First-principles data

Q: What does LAK on r²SCAN geometries give for a Zn atom (bonded to 4 O; 3.88 Å from the defect) at interstitial H (charge -1; as a hydroxyl; nearest metals Ga at 2.3 Å, Ga at 2.6 Å, In at 2.9 Å, Ga at 2.9 Å and Zn at 3.0 Å) in melt-quenched amorphous InGaZnO4 (quench rate 270 K/ps) (remark: such values missed their lab check; a learned potential made the glass; metals trap two of the electrons, and in HSE06 such forms are almost never as stable as charge +1; includes a lasting rearrangement of the glass)?
A: The ⁶⁷Zn quadrupole coupling constant (C_Q) is -8.6 MHz.